Crystal  Space group  experiment  Method  a [Å]  Unit-cell parameter c [Å]
KMo3Se3  P6_3/m  a = 9.022 Å  r2SCAN  9.188  4.492